Computed values

[PBE0-D3(BJ)//ωB97X-D3(BJ)] protonolysis reaction WF4I2(g) + HI(g) → WF3I3(g) + HF(g) (remark: the same calculation in ωB97M-V missed its lab check on activation energies): ΔH‡(298 K) relative to separated reactants on the singlet surface = 110.4 kJ/mol
[DD-PBE0] oxygen vacancy in amorphous InGaZnO4 (cooling rate 3 K/ps), mean over sites (remark: a learned potential made the glass; not checked against measurements; leaves out sites that trap nothing, so probably too deep for the whole film; some of its traps are shallow in r2SCAN, and may ionise in a larger cell): (2+/0) defect level below the bottom of the conduction band = 0.21 eV, E_C − ε(+2/0) after any downhill hop in each charge state = 0.13 eV
[r2SCAN+rVV10] adsorbate-free Co(0001), band of the C-N stretch of NH bonded to C and two Co (one mode per cell) at the reacting site after the step aniline → NHPh* + H* (aniline dissociates at a bond to H), 0.8 nm² cell (remark: such values missed their lab check in r2SCAN+rVV10; the product may have lower forms): harmonic wavenumber = 1217 cm⁻¹, harmonic band position after H → D exchange = 1142 cm⁻¹
[harmonic transition-state theory on rev-vdW-DF2] reaction CoCl2* + Si* → CoCl* + SiCl* on Si-terminated CoSi2(111) precovered with 16.1 Si per nm², 1.12 nm² cell (remark: this method missed its lab check on clean surfaces' barriers; the barrier may be too low, as DFT didn't follow the whole path; DFT didn't follow the whole path): base-10 logarithm of the per-site reverse rate constant in s⁻¹ at 300 °C and unit coverages = 9.9
[TASK] near-interface C dangling bond (Si3 backbonds) + NH2, SiO2 on polar 4H-SiC, 1.0 Å into the 4H-SiC from interface 2, the C face, (000-1), of 4H-SiC against SiO2 (remark: one site in one model; shallow levels aren't counted; a lower structure may be missing; its depth differs with its charge): favored charge state with the Fermi energy at the 4H-SiC VBM = 1 e, thermodynamically stable charge state with the Fermi level at the 4H-SiC CBM = 0.00 e
[PBEsol ΔSCF on r2SCAN+rVV10 geometries] bare (001) surface of monoclinic HfO2, surface Hf atom (bonded to 4 O, and to F of the adsorbate; 0.9 Å below the adsorbate-free surface's top heavy atom) beside intact adsorbed BF3, coverage 0.95 per nm² (remark: its lab check passed, but had no case like this; the surface is metastable, as it has a lower form; partly dissociated, with a bond stretched by over 18%; its calibration, in a metal, may not carry over; at best metastable, as a reacted form is lower; a bond of the surface opens; less sure for a transition metal in a compound): binding energy E_b of the hafnium 4f7/2 level with respect to the vacuum level of the surface without adsorbates (calibrated to one measured line) = 22.06 eV
[DFT-r2SCAN] cubic scandium trialuminide [Pm-3m], Cd diffusing by the vacancy mechanism, on Al's site, paired with a vacancy of Al: Bader charge on Cd at the saddle point = -0.94 e, magnetic moment of Cd at the transition state = 0 μ_B, relaxation volume at the saddle point = 8.2 Å3, closest Cd-Al contact in the saddle-point configuration = 2.88 Å, closest Cd-Sc contact in the saddle-point configuration = 2.92 Å
[DFT-r2SCAN] amorphous InZnO_x (In/Zn = 2/1), Zn atom (bonded to 4 O; 3.72 Å from the defect) at interstitial H (charge -1; as a hydroxyl; nearest metals Zn at 2.4 Å, In at 2.8 Å, In at 2.9 Å, In at 3.0 Å and In at 3.1 Å) (remark: not checked against measurements; a learned potential made the glass; metals trap two of the electrons, and in HSE06 such forms are almost never as stable as charge +1; without the cell's charged background, about 0.2 eV higher per unit of positive charge; with the core hole its sign may differ): initial-state ΔBE(Zn 1s) vs. the Zn mean in the defect-free film = -0.28 eV, initial-state ΔBE(Zn 1s) vs. the same atom without the defect = 0.18 eV